DFT results

LDA run on GeSi5 (space group P3m1, no. 156) finished: volume = 20 Å³ per atom